Formula & System & Method & Remark & Molecular ΔE_ads (negative for binding) [eV] \\
\hline
amorphous SiO2 with 4.1 OH per nm² & trimethylindium adsorbed on a full inhibitor layer of (dimethylamino)trimethylsilane (bound by SiMe3(NMe2) + H* → SiC3H9* + C2H7N; 2.8 per nm²), 1.45 nm² cell & rev-vdW-DF2//r2SCAN+rVV10 & not checked against measurements; one patch of a glass that a learned potential made; the slab has a lower form & -0.43 \\
a-HfO2 with a surface OH coverage of 6.7 per nm² & tetrakis(dimethylamido)hafnium adsorbed on a full inhibitor layer of 1,2,4-triazole (bound by triazole + OH* → C2H2N3* + H2O; 4.2 per nm²), less one molecule per cell,, cell footprint 1.19 nm² & HSE06-D3(BJ)//r2SCAN+rVV10 & not checked against measurements; one patch of a glass that a learned potential made & -1.22 \\
a-Si3N4 surface bearing 4.3 NH2 groups and 4.3 NH groups per nm² & MoF6 adsorbed, cell footprint 1.16 nm² & HSE06-D3(BJ)//r2SCAN+rVV10 & not checked against measurements; one patch of a glass that a learned potential made; the slab has a lower form & -1.15 \\
bare (0001) face of ruthenium & tricarbonyl(trimethylenemethane)ruthenium adsorbed on a full inhibitor layer of benzotriazole (bound by benzotriazole → C6H5N3*; 1.9 per nm²), cell footprint 1.57 nm² & rev-vdW-DF2//r2SCAN+rVV10 & not checked against measurements & -0.66 \\
bare (110) face of tungsten & HfCl4 adsorbed on a full inhibitor layer of butanal (bound by butanal → C4H7O* + ½ H2; 4.0 per nm²), less one molecule per cell,, cell footprint 1.48 nm² & r2SCAN+rVV10 & not checked against measurements & -2.37 \\
amorphous Al2O3 with 7.2 OH per nm² & bis(cyclopentadienyl)dihydridomolybdenum adsorbed on a full inhibitor layer of acetylacetone (enol) (bound by Hacac + OH* → C5H7O2* + H2O; 3.6 per nm²), 1.11 nm² cell & r2SCAN+rVV10 & not checked against measurements; one patch of a glass that a learned potential made; the slab has a lower form & -0.64 \\
bare Mo(110) & acetic acid adsorbed, 1.12 nm² cell & optB88-vdW//r2SCAN+rVV10 & not checked against measurements; the adsorbed molecule has a nearly broken bond & -1.72 \\
bare Cu(111) & butyl(dimethylamino)dimethylsilane adsorbed, 1.48 nm² cell & r2SCAN+rVV10 & - & -1.31 \\